Computed values

bare Mo(110), reaction [C4H9S]* + MoCl5 → Cl* + [C4H9S]MoCl4* at a full inhibitor layer of butanethiol (bound by BuSH → C4H9S* + ½ H2; 5.9 per nm²), less one molecule per cell,, 1.54 nm² cell by rev-vdW-DF2//r²SCAN+rVV10 (remark: not checked against measurements; other bonds change too) => E(adsorbed products) − E(separated reactants) -4.27 eV
InGaZnO4 (R3m) containing 1.4×10²¹ cm⁻³ of Hf_Ga defects (11.1% of Ga sites), crystal with Ga and Zn in separate layers, periodic array of neutral dopants, at the undoped r2SCAN lattice, no spin-orbit coupling by LAK on r²SCAN geometries (remark: not checked against measurements) => height of the Fermi level above the conduction band bottom in the undoped crystal with the same free-electron density and a uniform neutralising background 1.312 eV
amorphous indium gallium oxide with an atomic In:Ga ratio of 3:1, Ga atom (with a share of the trapped electrons; neighbours O at 1.86, 1.89 and 1.90 Å; nearest metal In at 2.59 Å; 2.46 Å from the defect) at interstitial H (charge -1; as a hydroxyl; nearest metals Ga at 2.5 Å, In at 2.6 Å, In at 2.9 Å, Ga at 3.0 Å and In at 3.1 Å) by r²SCAN ΔSCF (remark: not checked against measurements; a learned potential made the glass; metals trap two of the electrons, and in HSE06 such forms are almost never as stable as charge +1; without the cell's charged background, about 0.2 eV higher per unit of positive charge) => Ga 2p core-level binding energy shift relative to the Ga average in the defect-free film -0.16 eV
gas-phase dissociation TaO(OMe)2 → TaO(OMe) + OCH3 by PBE0-D3(BJ)//ωB97X-D3(BJ) (remark: not checked against measurements) => bond dissociation energy at 0 K 4.92 eV
a Si vacancy near the interface of SiO2 on the polar faces of 4H-SiC, 3.8 Å into the 4H-SiC from interface 2, the C face, (000-1), of 4H-SiC against SiO2, at a site bonded to 4 C by HSE06 (remark: one site in one model; this method missed its lab check) => C-13 Fermi-contact coupling constant of the atom with the highest spin density, charge state -1 39.8 MHz
dried amorphous SiO2 surface with strained, exposed Si and a free OH density of 1.4 nm⁻², C atom (in CO; bonded to O, and to O and Si of the surface) of reacted CO (inserted into a surface Si-O bond), coverage 0.69 per nm² by r²SCAN+rVV10 (remark: one small patch, and a learned potential made the glass; the surface is metastable, as it has a lower form; other products may be lower) => internuclear distance of the carbon-oxygen bond 1.19 angstrom, r(C_ads–O_surf) 1.40 angstrom, r(C_ads–Si_surf) 1.91 angstrom, height z (z = 0 at the top heavy atom of the adsorbate-free surface) -0.7 angstrom
initially bare amorphous InGaZnO4, after adsorbing 12.0 HCl per nm², 1.16 nm² cell by rev-vdW-DF2//r²SCAN+rVV10 (remark: a rebuilt layer, which a real surface needn't reach; one patch of a glass that a learned potential made) => ΔE_vac vs. the unmodified surface (referenced to the potential deep in the slab) 0.39 eV
monoclinic Al7GaN8 [Cm], molybdenum substitutional on aluminum, an ordered alloy, on the 4b site with 4 N neighbours at a mean 1.89 Å by r²SCAN with HSE06 band edges (remark: less sure for a partly filled d or f shell; a charge may not be stable; the host's gap may be too narrow) => trap level Et − Ev (−/2−) 5.13 eV, trap depth Ec − Et (−/2−) 0.10 eV
the reaction AlH(Cp)* → AlH* + (Cp)* on Al/Sc-terminated Al3Sc(111) by harmonic transition-state theory on r²SCAN+rVV10//rev-vdW-DF2 (remark: the same calculation in rev-vdW-DF2 missed its lab check on barriers) => log10 of the forward rate constant in s⁻¹ at 200 °C 6.5, log10 of the forward rate constant in s⁻¹ at 300 °C 7.6, log10 of the forward rate constant in s⁻¹ at 400 °C 8.4, base-10 logarithm of the per-site reverse rate constant in s⁻¹ at 300 °C and unit coverages 3.9
gaseous GeCl(NMe2), name: chloro(dimethylamido)germanium by r²SCAN-D4//ωB97X-D3(BJ) (remark: not checked against measurements) => vertical ionisation energy (VIE) 8.78 eV, adiabatic ionization energy 8.22 eV, EA (vertical) 0.22 eV, adiabatic electron affinity (EA_a) 0.62 eV, vertical photodetachment energy of the anion 1.47 eV
one Pt atom on free-standing pristine monolayer 1H-MoSe2, at the transition state for passing through by r²SCAN+rVV10 (remark: the top is a crossing of two electronic states) => normal distance to the central plane of the 2D layer 0.61 angstrom, QB(Pt) -0.33 e, Hirshfeld moment on Pt 0.16 μB, total magnetisation 2 μB, shortest Pt–Se interatomic distance 2.41 angstrom, shortest Pt–Mo interatomic distance 2.48 angstrom
hydroxylated monoclinic HfO2(-111) surface (2.3 terminal OH/nm², 2.3 bridging OH/nm²), surface Hf atom (bonded to 6 O, and to N of the adsorbate; 1.6 Å below the adsorbate-free surface's top heavy atom) beside intact adsorbed pyridine, coverage 0.76 per nm² by PBEsol ΔSCF on r²SCAN+rVV10 geometries (remark: its lab check passed, but had no case like this; less sure for a transition metal in a compound) => Hf 4f7/2 core-level shift with respect to the substrate line 0.19 eV
gaseous 1,3-dimethylimidazol-2-ylidene (IMe), C atom (bonded to 3 H and N; one of 2 alike), isolated molecule by PBEsol ΔSCF on r²SCAN+rVV10 geometries => carbon 1s ionisation energy referred to the vacuum level and calibrated against one measured line 291.73 eV, ΔBE(C 1s) vs. gas-phase CH4 (reference C bonded to 4 H) 0.89 eV
gaseous trimethoxoaluminium (Al(OMe)3), C atom (bonded to 3 H and O; one of 3 alike), isolated molecule by r²SCAN ΔSCF on r²SCAN+rVV10 geometries (remark: its lab check passed, but lacked some of these elements) => carbon 1s ionisation energy referred to the vacuum level and calibrated against one measured line 292.20 eV, ΔBE(C 1s) vs. gas-phase CH4 (reference C bonded to 4 H) 1.35 eV, initial-state component of the C 1s binding energy shift with respect to C coordinated by 4 H atoms in gaseous CH4 1.66 eV, C 1s BE shift due to final-state effects, referenced to C with 4 bonded H neighbors in CH4 vapor -0.31 eV
sinoite (N2OSi2), sulfur substitutional on oxygen by DD-RSH-CAM => ZPL position for electron capture by a center of charge +1 6.93 eV, reorganization energy for electron capture by the q = +1 defect 1.15 eV, average phonon energy ⟨ħω⟩ for electron trapping at a defect of charge +1 70 meV, lower-bound Huang-Rhys factor for capture of an electron by the defect with charge +1 16.4, classical barrier for nonradiative electron capture in the +1 charge state 7.25 eV, emission maximum assuming radiative electron capture by a center of charge +1 5.78 eV
scandium-doped AlN, hexagonal BN-like polymorph with planarity enforced, 33.3% cation-site doping, clamped to the wurtzite phase's (0001) plane at -3% biaxial strain, one quasi-random Al32Sc16N48 cell by HSE06 on r²SCAN+rVV10 geometries (remark: not checked against measurements) => valence-band maximum (VBM) position vs. that of the WZ film, with energies lined up at the anions 1.57 eV, conduction band minimum relative to that of the wurtzite film, aligned at the anions -0.67 eV
bixbyite In2O3, nitrogen substitutional on oxygen by r2SCAN (remark: the spin is unsure) => number of singly occupied orbitals in the +3 charge state 2, number of singly occupied orbitals in the +2 charge state 1, number of singly occupied orbitals in the +1 charge state 0.0, number of singly occupied orbitals in the 0 charge state 1, number of singly occupied orbitals in the -1 charge state 0.0
dissociation of surface-bound cyclo[CH2CH2CH2CHCH] into cyclo[CH2CH2CHCHCH]* and H* on NiSi2(111) terminated by Si by optB88-vdW//rev-vdW-DF2 (remark: not checked against measurements) => surface reaction energy ΔE, each adsorbate in its own cell 0.19 eV
second transition state in the aqueous cleavage of the Al-O bond of [Al(OH)3-OSi(OH)3]⁻ (a cluster model of a silicate of Al) by HF, 3 further explicit waters, etchant at 1 mol/L, a path on which the metal first binds the new group; at this point: 2 H transfers by ωB97M-V/SMD//B3LYP-D4 => Wiberg bond index of the Al–O bond to the leaving group 0.35, central Al atomic charge (IAO) 1.47 e, IAO atomic charge on the departing O atom -1.01 e
abstraction reaction MoO2Br2 + SiCl3 → MoO2Br + SiBrCl3 in the gas phase by transition-state theory with Eckart tunneling on r²SCAN-D4//ωB97X-D3(BJ) (remark: not checked against measurements; overstated, as the saddle lies below the reactants) => base-10 logarithm of the limiting high-pressure rate constant k∞ in cm³ molecule⁻¹ s⁻¹ at 100 °C -15.4, base-10 logarithm of the limiting high-pressure rate constant k∞ in cm³ molecule⁻¹ s⁻¹ at 200 °C -15.3, base-10 logarithm of the limiting high-pressure rate constant k∞ in cm³ molecule⁻¹ s⁻¹ at 300 °C -15.3, base-10 logarithm of the limiting high-pressure rate constant k∞ in cm³ molecule⁻¹ s⁻¹ at 400 °C -15.3
rutile phase of TiO2, (100) film at -3% biaxial strain, space group Pnnm, the ideal rutile cell's axes by PBEsol (remark: the same calculation in r2SCAN+rVV10 missed its lab check; r2SCAN+rVV10 missed a lab check of how strain shifts anatase's soft mode; undoped rutile TiO2 comes out much too soft) => soft phonon frequency for polarization along a 107 cm-1, soft-mode frequency ωs in the b direction 147 cm-1, soft-mode frequency along the c axis 150 cm-1, Δε_soft/ε_ion along a 0.98, fraction of the b-axis ionic permittivity due to the soft mode 0.96, relative weight of the soft mode in the phonon part of the permittivity (E ∥ c) 1
*OSiO → *SiO + *O on the Al/Co-terminated CoAl(110) facet by rev-vdW-DF2 (remark: this method missed its lab check) => reaction barrier measured from the adsorbed reactant 0.47 eV
gaseous IrH2F2⁺, triplet, rearranged, cation of: difluorodihydridoiridium by B2GP-PLYP-D3(BJ)//ωB97X-D3(BJ) (remark: the singlet is spin-contaminated, so the true gap is probably about twice this) => ΔE_elec(singlet − triplet) 0.30 eV
amorphous MgSiO3, reaction Si-O + NH3 → Si-NH2 + H-O of one molecule with one Si-O bond, at one 1.61 Å bond picked as typical, with the attacked Si bonded to 4 O, and the leaving O to 1 Si and 3 Mg at angles of 82°, 99° and 113° to the bond by r²SCAN+rVV10 (remark: a learned potential made the glass; other bonds change too; the attacked bond doesn't fully break) => zero-point correction to ETS, with the free gas and the empty glass as reference 0.01 eV, zero-point contribution to the energy of reaction (referenced to the isolated molecule and pristine glass) 0.13 eV